{"formula": "Zr₃AlC₂ MAX phase", "xc": "LDA", "density of states within about 0.4 eV of the Fermi level [states/eV per atom]": 0.325}
{"formula": "hexagonal Bi₂Si₃O₉", "sg": "P6₃/m, no. 176", "case": "lutetium substituting for bismuth, 1 in 4", "xc": "SevenNet-0 (machine-learned potential)", "substitution energy [eV]": -5.7}
{"formula": "tetragonal CaAu₄Al₈Si", "sg": "P4mm, no. 99", "case": "platinum substituting for gold (site 4 of 4), 1 in 8", "xc": "r²SCAN-L", "density of states within about 0.4 eV of the Fermi level [states/eV per atom]": 0.294}
{"formula": "cubic NaIn₂GaF₆", "sg": "Fm3̄m, no. 225", "case": "neutral gallium-on-sodium antisite defect, 40-atom cell, from the pure elements", "xc": "PET-OMat-S (machine-learned potential)", "formation energy [eV]": 3.1}
{"formula": "trigonal TiMn₂S₆", "sg": "P3̄m1, no. 164", "xc": "N12", "remark": "doubtful: the moment doesn't fit the electron count, so bands are partly filled on this k-mesh", "largest spin moment on one atom [μB]": 2.767}
{"formula": "rhombohedral Zr₂Ti₂CN₃(112̄0) slab", "sg": "R3m, no. 160", "case": "4.7 Å film", "xc": "WC", "remark": "doubtful: it includes the strain energy of another functional's geometry", "surface energy [J/m²]": 3.2}
{"formula": "Pd6SnTe2", "sg": "P-62m", "case": "(10-10) surface, 6.4 Å film", "xc": "r²SCAN", "remark": "doubtful: it includes the strain energy of another functional's geometry", "surface energy [J/m²]": 0.7}
{"formula": "Ge7Si3", "sg": "I-4m2", "case": "Ga substituting for Ge (site 3 of 4), 1 in 21", "xc": "r²SCAN", "calculated widest gap near the Fermi level [eV]": 0.487, "calculated gap between filled and empty levels [eV]": 0.000}
{"formula": "Ti2TaRuAl4", "sg": "Pmm2", "case": "neutral Al vacancy (site 2 of 4), 32-atom cell", "xc": "HSE06", "density of states within about 0.4 eV of the Fermi level [states/eV per atom]": 0.560}
{"formula": "cubic Sr₂OsH₆(110) slab", "sg": "Fm3̄m, no. 225", "case": "8.0 Å film", "xc": "TASK", "calculated smallest direct gap [eV]": 3.057}
{"formula": "hexagonal YTlSeTe", "sg": "P6̄m2, no. 187", "case": "neutral native selenium interstitial, 32-atom cell", "xc": "GW (G₀W₀@r²SCAN)", "calculated widest gap near the Fermi level [eV]": 1.536, "calculated gap between filled and empty levels [eV]": 1.536}
{"formula": "Au2AgIn2Sn", "sg": "P-4m2", "case": "Zn substituting for Au, 1 in 8", "xc": "PBEsol", "density of states within about 0.4 eV of the Fermi level [states/eV per atom]": 0.347}
{"formula": "orthorhombic WPdSi", "sg": "Pnma, no. 62", "xc": "r²SCAN", "remark": "doubtful: it relaxed to a cell whose proportions differ from the given one's by over 8%", "formation energy [eV per atom]": -0.2}
{"formula": "tetragonal NiAu₄(100) slab", "sg": "I4/m, no. 87", "case": "9.5 Å film", "xc": "AM05", "remark": "doubtful: it includes the strain energy of another functional's geometry", "surface energy [J/m²]": 1.8}
{"formula": "anti-K2NiF4-type K₄OBr₂", "case": "neutral hydrogen at an interstitial site, 35-atom cell, from the pure elements", "xc": "r²SCAN", "formation energy [eV]": 0.2}
{"formula": "rhombohedral KNa₂BiBr₆", "sg": "R3, no. 146", "case": "neutral native potassium interstitial, 30-atom cell, from the pure elements", "xc": "HSE06", "remark": "doubtful: it includes the strain energy of another functional's geometry", "formation energy [eV]": -0.7}
{"formula": "cubic MgBe₇C₄", "sg": "P4̄3m, no. 215", "xc": "PBEsol+D3(BJ)", "remark": "doubtful: it includes the strain energy of another functional's geometry", "energy of mixing from Mg2C and Be2C in the Fm-3m structure [meV/atom]": 151.5}
{"formula": "Ge2SbS3", "sg": "P21/m", "xc": "rVV10", "volume [Å³ per atom]": 25}
{"formula": "Ba₃Sr₂Pt", "case": "(100) slab, about 9 Å thick (on the ordered crystal's own axes), with La for the outermost Ba", "xc": "PBEsol", "mean distance to the nearest neighbour [Å]": 3.321, "height between the outermost atoms [Å]": 6.641, "distance from a replaced site to the nearest atom of the rest of the film [Å]": 2.707}
{"formula": "orthorhombic Mg₂PdO₄", "sg": "Imma, no. 74", "case": "calcium substituting for magnesium (6-fold site), 1 in 16", "xc": "r²SCAN+D3(BJ)", "substitution energy [eV]": 0.3}
{"formula": "TaW3S7Se", "sg": "Cm", "case": "neutral S interstitial, 24-atom cell, from the pure elements", "xc": "r²SCAN", "remark": "doubtful: it includes the strain energy of another functional's geometry", "formation energy [eV]": 2.9}
{"formula": "monoclinic TiPt₂Zn₂(001) slab", "sg": "C2/m, no. 12", "case": "13.3 Å film", "xc": "r²SCAN+SOC", "work function [eV]": 4.6}
{"formula": "orthorhombic La₅YIn₆", "sg": "Immm, no. 71", "xc": "HSE06", "remark": "doubtful: it includes the strain energy of another functional's geometry", "formation energy [eV per atom]": -0.6}
{"formula": "orthorhombic Hf₃TiIn(001) slab", "sg": "Cmcm, no. 63", "case": "8.7 Å film", "xc": "r²SCAN+SOC", "density of states within about 0.2 eV of the Fermi level [states/eV per atom]": 1.062}
{"formula": "monoclinic Hf₂ZrPdNiCuAl₃", "sg": "Pm, no. 6", "xc": "rVV10", "density of states within about 0.4 eV of the Fermi level [states/eV per atom]": 0.605}
{"formula": "rhombohedral Ti₃VTe₆", "sg": "R3̄, no. 148", "case": "neutral tellurium-on-titanium antisite defect (7-fold site), 30-atom cell, from the pure elements", "xc": "r²SCAN", "formation energy [eV]": 3.9}
{"formula": "tetragonal La₂Rh₃ZnGe₄", "sg": "P4̄m2, no. 115", "case": "neutral zinc-on-rhodium antisite defect (4-fold site), 30-atom cell", "xc": "r²SCAN", "density of states within about 0.4 eV of the Fermi level [states/eV per atom]": 0.499}
{"formula": "Ti8Al2CN5", "sg": "P-3m1", "xc": "LDA", "density of states within about 0.4 eV of the Fermi level [states/eV per atom]": 0.355}
{"formula": "orthorhombic Ta₂NbVW₂Mo₂", "sg": "Cmcm, no. 63", "xc": "r²SCAN", "density of states within about 0.4 eV of the Fermi level [states/eV per atom]": 0.754, "energy of mixing from TaNbWMo and TaVWMo in the Cmmm structure [meV/atom]": 12.18}
{"formula": "NiGeO3", "sg": "R-3", "case": "(11-20) surface, 9.9 Å film", "xc": "HSE06", "surface energy [J/m²]": 1.5}
{"formula": "tetragonal MgRu₂Ge₂", "sg": "I4/mmm, no. 139", "case": "lithium substituting for magnesium, 1 in 5", "xc": "SevenNet-0 (machine-learned potential)", "substitution energy [eV]": 0.3}
{"formula": "monoclinic MgLa₂TiO₆", "sg": "C2/m, no. 12", "xc": "HSE06", "calculated widest gap near the Fermi level [eV]": 5.040, "calculated gap between filled and empty levels [eV]": 5.040}